1. YScGa2N4 (P2/m), neutral N vacancy (next to 3 Ga, 1 Sc and 2 Y), 32-atom cell: r2SCAN total spin moment ms of the cell 1 μ_B, largest on-site spin moment 0.106 μ_B
2. thortveitite (Sc2Si2O7) (C2/m), Te substituting for Sc, 1 in 8: r2SCAN+rVV10 total spin moment ms of the cell 1 μ_B, largest on-site spin moment 0.291 μ_B
3. rhombohedral MgMnC2O6 (R-3), substitutional Fe impurity at the Mn site (Fe_{Mn}), site fraction 1/4: r2SCAN+rVV10 total spin moment ms of the cell 19 μ_B, largest on-site spin moment 4.434 μ_B
4. tetragonal RbMgSb (P4/nmm), neutral missing Sb atom (v_{Sb}), 48-atom host supercell: r2SCAN+D3(BJ)-ATM total spin moment ms of the cell 0.983 μ_B, largest on-site spin moment 0.056 μ_B